Computed values

Formula; Space group; Method; Electrons per atom (filled shells, Au 5d); Band centre from the valence band top (filled shells, Au 5d) [eV]; Electrons per atom (filled shells, F 2p); Band centre from the valence band top (filled shells, F 2p) [eV]
rhombohedral MgAuF6; #148; r²SCAN; 8.3; -4.87; 5.6; -3.45